Calculated properties

formula	case	theory	remark	result
regular Hf-O bond near the interface of monoclinic HfO2(001) on amorphous SiO2	0.3 Å into the monoclinic HfO2 from interface 1, total charge 0, reaction: Hf-O + NH3 → Hf-NH2 + H-O	HSE06 + transition-state theory with a kT/h prefactor	one path at one site in one model; not checked against measurements	base-10 logarithm of the zero-point-corrected forward rate in s⁻¹ at 125 °C -14.2; base-10 logarithm of the zero-point-corrected forward rate in s⁻¹ at 400 °C -2.9; log10 k<sub>r</sub> (s⁻¹, ZPE-corrected, T = 125 °C) 3.2; log10 k<sub>r</sub> (s⁻¹, ZPE-corrected, T = 400 °C) 7.4
Ga3≡N• dangling bond near the SiO<sub>2</sub>/polar GaN interfaces	1.0 Å into the GaN from interface 2, the N face, (000-1), of GaN against SiO2, total charge 0, reaction: N• + H2 → N-H + H	r2SCAN + transition-state theory with a kT/h prefactor	one path at one site in one model; the reactants have a lower arrangement; not checked against measurements	base-10 logarithm of the zero-point-corrected forward rate in s⁻¹ at 125 °C 9.2; base-10 logarithm of the zero-point-corrected forward rate in s⁻¹ at 400 °C 11.0
a regular Al-O bond near the interface of Al2O3 on Al0.25Ga0.75N(0001)	1.6 Å into the amorphous Al2O3 from interface 1, the Ga face, (0001), of Al0.25Ga0.75N against Al2O3, total charge 0, reaction: among the atoms of Al-O + H2O, a step that breaks Ga-O, O-Al, O-Al, Al-O and O-H and forms Ga-O, Al-O, O-H, O-Al, Al-O, Al-O and Al-O	r2SCAN + transition-state theory with a kT/h prefactor	one path at one site in one model; a more direct path may be much lower; more than one step, with one saddle converged; not checked against measurements	base-10 logarithm of the zero-point-corrected forward rate in s⁻¹ at 125 °C 5.4; base-10 logarithm of the zero-point-corrected forward rate in s⁻¹ at 400 °C 8.7; log10 k<sub>r</sub> (s⁻¹, ZPE-corrected, T = 125 °C) -3.0; log10 k<sub>r</sub> (s⁻¹, ZPE-corrected, T = 400 °C) 3.7
a Si dangling bond (backed by three O) near the interface of nitrided SiO2 on Si0.75Ge0.25(110) strained to Si	6.1 Å into the amorphous SiO2 from interface 1, total charge 0, reaction: Si• + H2 → Si-H + H	RPBE + transition-state theory with a kT/h prefactor	one path at one site in one model; the same calculation in HSE06 missed its lab check	base-10 logarithm of the zero-point-corrected forward rate in s⁻¹ at 125 °C 7.4; base-10 logarithm of the zero-point-corrected forward rate in s⁻¹ at 400 °C 9.9
a Si dangling bond (backed by two N and one O) near the interface of Si4O5N2 on Si(001)	4.1 Å into the amorphous Si4O5N2 from interface 1, total charge 0, reaction: Si-H + H′2 → Si-H′ + HH′	HISS + transition-state theory with a kT/h prefactor	one path at one site in one model; not checked against measurements	base-10 logarithm of the zero-point-corrected forward rate in s⁻¹ at 125 °C -13.3; base-10 logarithm of the zero-point-corrected forward rate in s⁻¹ at 400 °C -2.4; log10 k<sub>r</sub> (s⁻¹, ZPE-corrected, T = 125 °C) -27.5; log10 k<sub>r</sub> (s⁻¹, ZPE-corrected, T = 400 °C) -10.8
nitrogen dangling bond with two Si back-bond neighbors near the interface between nitrided SiO<sub>2</sub> and Si(001)	1.9 Å into the amorphous SiO2 from interface 2, total charge 0, reaction: N-H + H′2 → N-H′ + HH′	RPBE + transition-state theory with a kT/h prefactor	one path at one site in one model; the same calculation in HSE06 missed its lab check	base-10 logarithm of the zero-point-corrected forward rate in s⁻¹ at 125 °C -31.5; base-10 logarithm of the zero-point-corrected forward rate in s⁻¹ at 400 °C -13.1; log10 k<sub>r</sub> (s⁻¹, ZPE-corrected, T = 125 °C) -31.4; log10 k<sub>r</sub> (s⁻¹, ZPE-corrected, T = 400 °C) -13.1
an O vacancy near the interface of amorphous Al2O3 on bixbyite In2O3(001)	5.2 Å into the amorphous Al2O3 from interface 1, total charge +1, reaction: H in the O vacancy → the vacancy + H on a nearby anion	HISS + transition-state theory with a kT/h prefactor	one path at one site in one model; may include a change elsewhere in the stack; not checked against measurements	base-10 logarithm of the zero-point-corrected forward rate in s⁻¹ at 125 °C -18.9; base-10 logarithm of the zero-point-corrected forward rate in s⁻¹ at 400 °C -5.6
oxygen vacancy near the a-SiO<sub>2</sub>/a-InGaZnO<sub>4</sub> interface (model 2)	5.4 Å into the amorphous SiO2 from interface 1, total charge 0, reaction: Si-Si + HF → Si-F + H-Si	HISS + transition-state theory with a kT/h prefactor	one path at one site in one model; not checked against measurements	base-10 logarithm of the zero-point-corrected forward rate in s⁻¹ at 125 °C -13.9; base-10 logarithm of the zero-point-corrected forward rate in s⁻¹ at 400 °C -2.7; log10 k<sub>r</sub> (s⁻¹, ZPE-corrected, T = 125 °C) -25.4; log10 k<sub>r</sub> (s⁻¹, ZPE-corrected, T = 400 °C) -9.5
Si dangling bond back-bonded to three Si atoms near the HfO<sub>2</sub>/Si(001) interface	0.6 Å into the Si from interface 1, the upper (001) face of Si against HfO2, total charge 0, reaction: Si• + H2O → Si-OH + H	LC-ωPBE + transition-state theory with a kT/h prefactor	one path at one site in one model; the released atom ends up bonded, not free; an end point may not be fully relaxed; more than one step, with one saddle converged; not checked against measurements	base-10 logarithm of the zero-point-corrected forward rate in s⁻¹ at 125 °C -4.0; base-10 logarithm of the zero-point-corrected forward rate in s⁻¹ at 400 °C 3.1; log10 k<sub>r</sub> (s⁻¹, ZPE-corrected, T = 125 °C) -0.3; log10 k<sub>r</sub> (s⁻¹, ZPE-corrected, T = 400 °C) 5.3
non-defect Si-O bond near the interface of a-SiO<sub>2</sub> covered by a-La<sub>2</sub>O<sub>3</sub>	2.7 Å into the amorphous SiO2 from interface 1, total charge 0, reaction: Si-O + H2 → Si-H + H-O	r2SCAN+rVV10 + transition-state theory with a kT/h prefactor	one path at one site in one model; may include a change elsewhere in the stack; not checked against measurements	base-10 logarithm of the zero-point-corrected forward rate in s⁻¹ at 125 °C -10.7; base-10 logarithm of the zero-point-corrected forward rate in s⁻¹ at 400 °C -0.8; log10 k<sub>r</sub> (s⁻¹, ZPE-corrected, T = 125 °C) -7.5; log10 k<sub>r</sub> (s⁻¹, ZPE-corrected, T = 400 °C) 1.1
regular O atom near the a-HfO<sub>2</sub>/a-InGaZn<sub>4</sub>O<sub>7</sub> interface	0.2 Å into the amorphous HfO2 from interface 1, total charge +1, reaction: O-H → H on another O, sought towards the channel's middle	r2SCAN + transition-state theory with a kT/h prefactor	one path at one site in one model; not checked against measurements	base-10 logarithm of the zero-point-corrected forward rate in s⁻¹ at 125 °C 9.8; base-10 logarithm of the zero-point-corrected forward rate in s⁻¹ at 400 °C 11.3; log10 k<sub>r</sub> (s⁻¹, ZPE-corrected, T = 125 °C) 10.5; log10 k<sub>r</sub> (s⁻¹, ZPE-corrected, T = 400 °C) 11.7
O vacancy near the amorphous HfO<sub>2</sub>/amorphous InGa<sub>3</sub>Zn<sub>2</sub>O<sub>8</sub> interface	0.9 Å into the amorphous HfO2 from interface 2, total charge +2, reaction: H in the O vacancy + H on a nearby anion → the vacancy + H2	HISS + transition-state theory with a kT/h prefactor	one path at one site in one model; not checked against measurements	base-10 logarithm of the zero-point-corrected forward rate in s⁻¹ at 125 °C -10.9; base-10 logarithm of the zero-point-corrected forward rate in s⁻¹ at 400 °C -0.9; log10 k<sub>r</sub> (s⁻¹, ZPE-corrected, T = 125 °C) 8.6; log10 k<sub>r</sub> (s⁻¹, ZPE-corrected, T = 400 °C) 10.6
a regular In-O bond near the interface of amorphous Al2O3 on amorphous InGaZnO4	2.0 Å into the amorphous InGaZnO4 from interface 1, total charge 0, reaction: In-O + H2 → In-H + H-O	HISS + transition-state theory with a kT/h prefactor	one path at one site in one model; the bonds that change differ from those named; an end point may not be fully relaxed; not checked against measurements	base-10 logarithm of the zero-point-corrected forward rate in s⁻¹ at 125 °C 3.2; base-10 logarithm of the zero-point-corrected forward rate in s⁻¹ at 400 °C 7.4; log10 k<sub>r</sub> (s⁻¹, ZPE-corrected, T = 125 °C) -5.9; log10 k<sub>r</sub> (s⁻¹, ZPE-corrected, T = 400 °C) 2.0
non-defect In-O bond near the interface of a-InGaZn<sub>4</sub>O<sub>7</sub> covered by a-Al<sub>2</sub>O<sub>3</sub>	2.0 Å into the amorphous InGaZn4O7 from interface 2, total charge 0, reaction: among the atoms of In-O + HF, a step that breaks In-O, Zn-F, Zn-O, Zn-O, O-H and Al-O and forms In-F, Zn-O, Zn-O, Zn-F, O-Al, Al-O and O-H	HISS + transition-state theory with a kT/h prefactor	one path at one site in one model; a more direct path may be much lower; not checked against measurements	base-10 logarithm of the zero-point-corrected forward rate in s⁻¹ at 125 °C 5.3; base-10 logarithm of the zero-point-corrected forward rate in s⁻¹ at 400 °C 8.6; log10 k<sub>r</sub> (s⁻¹, ZPE-corrected, T = 125 °C) -4.7; log10 k<sub>r</sub> (s⁻¹, ZPE-corrected, T = 400 °C) 2.7
O vacancy near the amorphous HfO<sub>2</sub>/amorphous In<sub>2</sub>O<sub>3</sub> interface	1.3 Å into the amorphous In2O3 from interface 1, total charge +1, reaction: H in the O vacancy → the vacancy + H on a nearby anion	HSE06 + transition-state theory with a kT/h prefactor	one path at one site in one model; may include a change elsewhere in the stack; not checked against measurements	base-10 logarithm of the zero-point-corrected forward rate in s⁻¹ at 125 °C -4.9; base-10 logarithm of the zero-point-corrected forward rate in s⁻¹ at 400 °C 2.6
regular O atom near the a-Al<sub>2</sub>O<sub>3</sub>/a-InGa<sub>3</sub>Zn<sub>2</sub>O<sub>8</sub> interface	1.9 Å into the amorphous Al2O3 from interface 1, total charge +1, reaction: O-H → H on another O, sought towards the channel's middle	HISS + transition-state theory with a kT/h prefactor	one path at one site in one model; may include a change elsewhere in the stack; not checked against measurements	base-10 logarithm of the zero-point-corrected forward rate in s⁻¹ at 125 °C 0.8; base-10 logarithm of the zero-point-corrected forward rate in s⁻¹ at 400 °C 6.0; log10 k<sub>r</sub> (s⁻¹, ZPE-corrected, T = 125 °C) 5.8; log10 k<sub>r</sub> (s⁻¹, ZPE-corrected, T = 400 °C) 9.0